Computed values

r²SCAN+rVV10 gives the band of the Si-O stretch of OH bonded to Hf and Si (one mode per cell) at the reacting site before the step O-HfCl3* + H2 → O-HfHCl2* + HCl (earlier: HfCl4 binds at O-H and loses Cl as HCl) on α-cristobalite SiO2(101) with 4.9 single silanols per nm² (1.6 nm² cell) (remark: such values missed their lab check in r2SCAN+rVV10; less sure, as it couples to atoms that were held) a harm. freq. of 829 cm^-1 and a harmonic frequency ω of the deuterated analog (D for H) of 808 cm^-1.